DFT results

| formula | space group | system | theory | remark | result |
|---|---|---|---|---|---|
| tetragonal Co4Pd4Pt5 | I4/m, #87 | - | vdW-DF | - | net moment 0.8 μB/atom |
| AgIn2AsS2 | I-4m2 | - | DFT (PBEsol) | - | shear modulus (Hill average) 18.34 GPa; Young's modulus (Hill average) 49.93 GPa; elastic constant C11 95.40 GPa; elastic constant C12 35.68 GPa; elastic constant C13 51.36 GPa; elastic constant C33 72.53 GPa |
| orthorhombic SnSi4C | Imm2, #44 | -3.6% biaxial strain in the (001) plane | r2SCAN meta-GGA | - | density of states within about 0.2 eV of the Fermi level 0.205 states/eV per atom; mean in-plane stress, positive in tension -5.921 GPa |
| tetragonal Hf2Pt2Co2ZnGa | P-4m2, #115 | +0.75% uniaxial strain along [110] | DFT (PBEsol) | - | mean transverse strain -0.445 % |
| orthorhombic Hf3Ni4Si4 | Immm, #71 | - | vdW-DF2 | - | density of states within about 0.4 eV of the Fermi level 0.427 states/eV per atom |
| IrPdGe | P4/nmm | +2% biaxial strain in the (100) plane | DFT (PBEsol) | doubtful | energy relative to the unstrained cell 8.606 meV/atom |
| RuRhCo2Al4 | I4/mmm | - | HSE06 hybrid DFT | - | density of states within about 0.2 eV of the Fermi level 0.158 states/eV per atom; shear modulus (Hill average) 142.2 GPa; Young's modulus (Hill average) 348.3 GPa; elastic constant C11 397.2 GPa; elastic constant C12 114.8 GPa; elastic constant C13 117.6 GPa |
| tetragonal TaW4 | I4/m, #87 | - | r2SCAN meta-GGA | - | energy of formation -0.1 eV/atom |